Computed values

CH₄ on Si(100)-(2×1) with each dimer atom capped by a single Cl (molecular adsorption, coverage 0.85 nm⁻²) was studied in RPA@PBEsol//r2SCAN+rVV10 (remark: not checked against measurements), where its adsorption energy (negative if bound) equals -0.09 eV.
Within ωB97M-V//r2SCAN+rVV10, the reaction Hf(tfac)4* + 4 H* (on O) → Hf vacancy holding 4 H + Hf(tfac)4(g) (tfac = trifluoroacetylacetonate) at a top Hf atom (originally bonded to 5 O) on adsorbate-free amorphous HfO₂ (in-plane supercell area: 1.19 nm2) (remark: not checked against measurements; a state may be metastable; crowded by its periodic images; one patch of a glass that a learned potential made) is found to have a desorption energy of the etch product of 2.79 eV.
the reaction SiH4* + F* → SiH3* + HF* on Si-terminated tetragonal MoSi2(112) was studied in RPBE//rev-vdW-DF2, where its activation barrier from the separately adsorbed reactants equals 2.05 eV.
Within HSE06-D3(BJ)//r2SCAN+rVV10, the etch reaction InF3(s) + HI(g) → InF2I(g) + HF(g) of bulk InF₃ crystal (R-3c) (remark: only r2SCAN+rVV10 has a lab check's verdict) is found to have an overall reaction energy per atom removed of 2.17 eV.